DFT results

ordered Zn$_{0.8}$Cd$_{0.2}$S$_{0.2}$Se$_{0.4}$Te$_{0.4}$ (Cm) by DFT (PBE) → mean distance from Zn to its 4 nearest neighbours 2.560 Å, mean distance from Cd to its 4 nearest neighbours 2.659 Å
heazlewoodite (trinickel disulphide), (0001) surface, 9.3 Å film by DFT (PBEsol) → density of states within about 0.2 eV of the Fermi level 0.863 states/eV per atom
Pb$_2$SnSe$_3$ (P$\bar{3}$m1), Au on the Sn site, 1 in 4 by DFT (PBEsol) (remark: doubtful: it includes the strain energy of another functional's geometry) → substitution energy 1.63 eV
Hg6MgZnS6Se2 (Cm) by DFT (r2SCAN) → mean distance from Zn to its 4 nearest neighbours 2.411 Å, mean distance from Mg to its 4 nearest neighbours 2.504 Å